crystal, system, functional, remark, result
unsupported 6-cation-layer ZrO2 (001) slab cleaved from the tetragonal P42/nmc phase, "indexed with a = 3.6 Å, b = 3.6 Å, c = 5.2 Å, clean slab biaxially strained by -3%", r2SCAN+rVV10, this method missed its lab check, "change from the bulk in the spacing between cation layers 1 and 2 (counted from the surface, mean of both faces) 2.0 %; change from the bulk in the spacing between cation layers 2 and 3 (counted from the surface, mean of both faces) 0.9 %; change from the bulk in the spacing between cation layers 3 and 4 (counted from the surface, mean of both faces) 0.6 %"
isolated slab with 5 metal-atom layers built from bulk P21/c Hf0.5Zr0.5O2 in the (-111) orientation, "alternating planes of hafnium and zirconium, uptake of 3 HCl per 44 Å² cell on each face", r2SCAN+rVV10, not checked against measurements, "change from the bulk in the spacing between cation layers 1 and 2 (counted from the surface, mean of both faces) 0.2 %; change from the bulk in the spacing between cation layers 2 and 3 (counted from the surface, mean of both faces) 0.4 %"
unsupported 8-cation-layer HfO2 (100) slab cleaved from the tetragonal P42/nmc phase, "Miller indices referred to a 3.6 × 3.6 × 5.2 Å cell, 3 HCl adsorbed per 37 Å² surface cell on each side", r2SCAN+rVV10, not checked against measurements, "change from the bulk in the spacing between cation layers 1 and 2 (counted from the surface, mean of both faces) -11.2 %; change from the bulk in the spacing between cation layers 2 and 3 (counted from the surface, mean of both faces) 6.8 %; change from the bulk in the spacing between cation layers 3 and 4 (counted from the surface, mean of both faces) -2.2 %; change from the bulk in the spacing between cation layers 4 and 5 (counted from the surface, mean of both faces) 1.4 %"